DFT results

crystal  space group  functional  formation energy [eV/atom]  experimental value
trigonal Be$_2$LiNa$_2$KF$_8$  P$\bar{3}$m1, trigonal  r2SCAN  -3.29  -
orthorhombic Hg$_2$Pb$_5$Br$_{10}$  Amm2, orthorhombic  r2SCAN+rVV10  -0.89  -
rhombohedral Se  R$\bar{3}$m, rhombohedral  PBE  0.17  Se (amorphous): formation enthalpy = 5 kJ/mol (relative to trigonal Se)
triclinic Cr$_5$Mn$_2$O$_{12}$  P$\bar{1}$, triclinic  r2SCAN+U  -2.13  -
BaZnGe2Se6  P1  HSEsol  -0.86  -
Rb2CuSb  Cmcm  HSEsol  -0.36  -
triclinic V$_3$MnO$_6$  P1, triclinic  r2SCAN+U  -2.41  -
tetragonal CdEu$_2$N$_2$  I4/mmm, tetragonal  r2SCAN  -0.80  -
monoclinic NaSH  P2$_1$/m, monoclinic  r2SCAN  -0.81  NaSH (R-3m): formation enthalpy = -56.76 kcal/mol, or -0.8205 eV/atom
tetragonal Sn$_2$Co$_4$TaY  I4$_1$/amd, tetragonal  r2SCAN  -0.24  -
monoclinic HgAg$_2$S$_2$  C2/m, monoclinic  r2SCAN+D4  -0.16  -
rhombohedral TiLaO$_3$  R$\bar{3}$c, rhombohedral  r2SCAN+U  -3.56  -
tetragonal Pd$_2$NiRb$_3$F$_9$  P4/mmm, tetragonal  r2SCAN+U  -2.31  -
monoclinic VNa$_5$O$_4$F$_2$  P2$_1$, monoclinic  r2SCAN  -2.51  -
rhombohedral SnAgBr$_3$  R3c, rhombohedral  r2SCAN+rVV10  -0.64  -
tetragonal PtNiMn$_2$  I4/mmm, tetragonal  PBE  -0.32  -